Compound & Method & Remark & Result \\
\hline
rhombohedral Fe₂O₃(01-12)/hexagonal MoS₂(0001) & r2SCAN+rVV10 & - & work of separation 0.465 J/m²; shortest distance across 2.89 Å; interface dipole 0.277 eV \\
1T-TaSe₂–MoS₂ monolayer interface & r2SCAN+rVV10 with HSE06 band edges & this method failed a lab check: a barrier's change between two contacts, against spectra & electron barrier 0.825 eV; hole barrier 1.25 eV \\